DFT results

Sr incorporated on the Hf sublattice complexed with an O-site vacancy in HfZrO$_4$ (Pc) (polar orthorhombic phase, Hf and Zr in alternate (001) planes, charge +1, spin 1/2, on the O site with 2 Hf and 1 Zr at a mean 2.11 Å, about C1 symmetry, nucleus: Zr with 7 O at 2.07 to 2.26 Å, 2.07 Å from the atom with the most spin) was studied in DD-PBE0 on HSE06 geometries (remark: this charge is never the stable one), where its ⁹¹Zr quadrupole coupling constant C$_Q$ equals -26.4 MHz and its local spin population from Voronoi analysis equals -0.006 electrons.
Within HSE06, Ta incorporated on the Zr sublattice complexed with Y incorporated on the Zr sublattice in monoclinic ZrO$_2$ (charge -1, spin 1/2, about C1 symmetry, nucleus: Zr with 7 O at 2.07 to 2.26 Å, 3.46 Å from the atom with the most spin) (remark: not checked against measurements) is found to have a ⁹¹Zr quadrupole coupling constant C$_Q$ of -20.3 MHz and an asymmetry parameter of the electric-field-gradient (EFG) tensor of 0.13.